{"compound": "monoclinic C₅H₈S₂", "space_group": "P2₁/c", "method": "r²SCAN + spin-orbit coupling", "valence-band spin splitting [meV]": 0.00, "k-linear spin-splitting coefficient of the valence band [eV Å]": 0.00, "energy separation of the spin-split conduction bands [meV]": 0.00, "spin-splitting strength α in the conduction band [eV Å]": 0.00}
{"compound": "triclinic SrAsS₃", "space_group": "P1", "method": "r²SCAN+rVV10", "V/N [Å3/atom]": 28}
{"compound": "monoclinic scandium platinum gallium germanide ScPtGaGe", "space_group": "C2/m", "method": "r²SCAN", "(ρλ)_max (worst transport axis) [×10⁻¹⁶ Ω m²]": 25.9}
{"compound": "orthorhombic strontium palladium oxide SrPdO₂", "space_group": "Cmcm", "method": "r²SCAN", "conduction-band effective mass [m_0]": 1.20}
{"compound": "rhombohedral indium gallium zinc oxide", "space_group": "R3m", "method": "r²SCAN shifted to the HSE06 gap", "threshold energy for direct absorption of 1 per micrometer [eV]": 3.08, "computed excess of the optical onset over the energy gap [eV]": 0.07, "threshold energy for direct absorption of 10 per micrometer [eV]": 4.67, "α_direct at λ = 589 nm [per μm]": 0.00, "η_max of an ideal 0.5 μm thick solar cell (direct transitions only) [%]": 3.4}
{"compound": "orthorhombic intermetallic Sc₄Ni₃Rh", "space_group": "Pmmm", "method": "r²SCAN", "bare intraband plasma frequency ħω_p [eV]": 5.74, "smallest principal value of unscreened ħω_p [eV]": 5.18, "lowest bulk plasmon energy [eV]": 12.98, "−ε_1/ε_2 at 633 nm": 0.31, "fraction of incident sunlight absorbed by an opaque specimen [%]": 41, "visible light transmittance of a 10 nm film [%]": 50}
{"compound": "monoclinic Sn₆PoSe₅", "space_group": "C2/m", "method": "r²SCAN+rVV10", "average QTAIM charge of Sn [e]": 0.85, "average QTAIM charge of Po [e]": -0.54, "average QTAIM charge of Se [e]": -0.91}
{"compound": "tetragonal K₂NbOF₅", "space_group": "I4", "method": "r²SCAN shifted to the HSE06 gap", "ordinary refractive index at 589 nm": 1.48, "refractive index at 589 nm for light polarized along c": 1.59}